Simulation summary

r2SCAN+rVV10 gives the reaction O-SiH2(OH)* + H2O → O-SiH(OH)2* + H2 (co-reactant's ligand exchange; following O-H* + SiH2(NEt2)2 → O-SiH2(NEt2)* + HNEt2 and then O-SiH2(NEt2)* + H2O → O-SiH2(OH)* + HNEt2; the grafted Si is bonded to one O of the surface) on OH-terminated α-cristobalite SiO2(101) with 4.9 OH nm⁻² as single silanols (cell area 1.63 nm²) an E_HOMO (slab, vs. vacuum, after reaction, any gas product removed) of -8.19 eV, an E_LUMO − E_vac of the slab after reaction, with any gaseous byproduct removed of -1.48 eV and a post-step minus pre-step surface dipole moment per cell (outward positive, any released gas excluded) of 0.01 e Å.